Simulation summary

[TPSS] orthorhombic OsB2 (Pmmn), (001) biaxial strain, ε_∥ = +2%, ε_⊥ = 0: near-Fermi-level density of states (DOS, window half-width ≈ 0.2 eV) = 0.206 states/eV per atom, energy relative to the unstrained structure = 16.05 meV/atom, average in-plane stress (σ_xx + σ_yy)/2 (tensile > 0) = 13.60 GPa
[PBEsol+SOC] Ti4CuGa (I422): near-Fermi-level density of states (DOS, window half-width ≈ 0.2 eV) = 1.358 states/eV per atom
[HSE] TiMo2Al2 (P4/mbm): near-Fermi-level density of states (DOS, window half-width ≈ 0.2 eV) = 0.148 states/eV per atom
[MVS] RuRh3 (P6_3/mmc): near-Fermi-level density of states (DOS, window half-width ≈ 0.2 eV) = 1.445 states/eV per atom
[HSE03] Sc2AgIn (P4/mmm), pressure: 1 GPa: near-Fermi-level density of states (DOS, window half-width ≈ 0.2 eV) = 0.483 states/eV per atom, average Fermi velocity = 4.680 10⁵ m/s
[SCAN] LaTaNbPt2 (I-4m2): near-Fermi-level density of states (DOS, window half-width ≈ 0.2 eV) = 1.228 states/eV per atom
[M06-SX] Zr3Ir2RhAl3 (P-62m): near-Fermi-level density of states (DOS, window half-width ≈ 0.2 eV) = 0.353 states/eV per atom
[r²SCAN] Ba2YZrO6 (C2/m), -1.2% biaxial strain in the (001) plane: near-Fermi-level density of states (DOS, window half-width ≈ 0.2 eV) = 1.024 states/eV per atom, energy relative to the unstrained structure = 2.747 meV/atom, average in-plane stress (σ_xx + σ_yy)/2 (tensile > 0) = -2.312 GPa
[TM] NbPd2 (Immm), at 6 GPa: near-Fermi-level density of states (DOS, window half-width ≈ 0.2 eV) = 0.597 states/eV per atom, average Fermi velocity = 5.682 10⁵ m/s
[rev-vdW-DF2] La4Ag3Zn (P4/mmm), pressure: 4 GPa: near-Fermi-level density of states (DOS, window half-width ≈ 0.2 eV) = 1.013 states/eV per atom
[HSE] CaAu2In (Fm-3m): near-Fermi-level density of states (DOS, window half-width ≈ 0.2 eV) = 0.317 states/eV per atom, average Fermi velocity = 11.95 10⁵ m/s
[LAK] infinite-layer SrCuO2 (P4/mmm), (001) biaxial strain, ε = +0.8%: near-Fermi-level density of states (DOS, window half-width ≈ 0.2 eV) = 0.178 states/eV per atom, average Fermi velocity = 6.780 10⁵ m/s
[PBEsol+SOC] CoPtB2 (Amm2): near-Fermi-level density of states (DOS, window half-width ≈ 0.2 eV) = 0.437 states/eV per atom
[HSE12s] LaPd2Al3 (P6/mmm): near-Fermi-level density of states (DOS, window half-width ≈ 0.2 eV) = 0.399 states/eV per atom
[optB88-vdW] NbMo2 (Cmcm): near-Fermi-level density of states (DOS, window half-width ≈ 0.2 eV) = 0.538 states/eV per atom
[HISS] Ge6SiC (R3m), uniaxial [0001] strain of -0.5%: near-Fermi-level density of states (DOS, window half-width ≈ 0.2 eV) = 0.038 states/eV per atom, energy relative to the unstrained structure = 0.305 meV/atom, σ (uniaxial, tension positive) = -1.054 GPa
[AM05] Ta2MoCO2 (Pm), lattice fixed to that of Ta2MoCN2: near-Fermi-level density of states (DOS, window half-width ≈ 0.2 eV) = 0.607 states/eV per atom
[GGA-PBEsol] W5MoSi2 (P-4m2), on the lattice of V5MoSi2: near-Fermi-level density of states (DOS, window half-width ≈ 0.2 eV) = 0.369 states/eV per atom
[HSE12] PtGe2 (Pnnm): near-Fermi-level density of states (DOS, window half-width ≈ 0.2 eV) = 0.242 states/eV per atom
[optB88-vdW] GaAl3AsBi3 (P3m1): near-Fermi-level density of states (DOS, window half-width ≈ 0.2 eV) = 0.079 states/eV per atom
[MS2] Ta3In (P4/mmm): near-Fermi-level density of states (DOS, window half-width ≈ 0.2 eV) = 0.543 states/eV per atom, average Fermi velocity = 3.697 10⁵ m/s
[HSE] In3SbSe2 (I4/mmm), +0.8% uniaxial strain along [110]: near-Fermi-level density of states (DOS, window half-width ≈ 0.2 eV) = 0.269 states/eV per atom, energy relative to the unstrained structure = 0.235 meV/atom, σ (uniaxial, tension positive) = 0.579 GPa
[SCAN+rVV10] IrNiCu4 (P4/mmm): near-Fermi-level density of states (DOS, window half-width ≈ 0.2 eV) = 0.713 states/eV per atom
[LAK] Ta2Cu2Si2AsP (P4mm): near-Fermi-level density of states (DOS, window half-width ≈ 0.2 eV) = 0.356 states/eV per atom
[optB88-vdW] Zn3Al (C2/m), (010) biaxial strain, ε = +2%: near-Fermi-level density of states (DOS, window half-width ≈ 0.2 eV) = 0.297 states/eV per atom
[LDA] LaPtCu4 (P-6m2): near-Fermi-level density of states (DOS, window half-width ≈ 0.2 eV) = 0.481 states/eV per atom
[r²SCAN] Cr6S (P-31m): near-Fermi-level density of states (DOS, window half-width ≈ 0.2 eV) = 0.924 states/eV per atom
[LDA (VWN)] HfZr2 (P6/mmm): near-Fermi-level density of states (DOS, window half-width ≈ 0.2 eV) = 0.812 states/eV per atom, average Fermi velocity = 3.548 10⁵ m/s
[GGA-PBEsol] MgMoNi2C (P4/mmm): near-Fermi-level density of states (DOS, window half-width ≈ 0.2 eV) = 0.827 states/eV per atom, spin polarization near the Fermi level = -50.83 %, Hill shear modulus = 91.77 GPa, Hill-averaged Young's modulus = 237.9 GPa, C11 = 317.3 GPa, C12 = 132.7 GPa
[MS0] Heusler TiCu2Al, (001) biaxial strain, ε = +1.6%: near-Fermi-level density of states (DOS, window half-width ≈ 0.2 eV) = 0.399 states/eV per atom, average Fermi velocity = 5.267 10⁵ m/s, energy relative to the unstrained structure = 1.947 meV/atom, average in-plane stress (σ_xx + σ_yy)/2 (tensile > 0) = 2.327 GPa
[HSE] Zn4GaSi (Pmmm): near-Fermi-level density of states (DOS, window half-width ≈ 0.2 eV) = 0.271 states/eV per atom
[HSE] PtPd2Al (P4/mmm): near-Fermi-level density of states (DOS, window half-width ≈ 0.2 eV) = 0.535 states/eV per atom, average Fermi velocity = 4.743 10⁵ m/s, Hill shear modulus = 66.99 GPa, Hill-averaged Young's modulus = 180.7 GPa, C11 = 249.6 GPa, C12 = 169.1 GPa